DFT results

## an O vacancy in amorphous InGaZnO4 of low density (5.24 g/cm³), 168-atom sample no. 1, Fermi level at the conduction band minimum, against ½O2
HSE06 (relaxed in HSE06) results
remark: a learned potential made the glass; not checked against measurements; corrected for the glass's own relaxation
lowest formation energy plus long-range migration barrier (charge +2): 4.20 eV